Calculated properties

layered perovskite O$_4$Sr$_2$V was studied in LDA, where its electronic DOS in a window of about ±0.2 eV centered on the Fermi energy equals 0.335 states/eV per atom, its electron spin polarization in an energy window around E$_F$ equals 78.60 % and its maximum local spin moment equals 0.576 μ_B.
Within r2SCAN, AsIn$_6$Sb$_5$ in No. 47 is found to have an electronic DOS in a window of about ±0.4 eV centered on the Fermi energy of 0.480 states/eV per atom.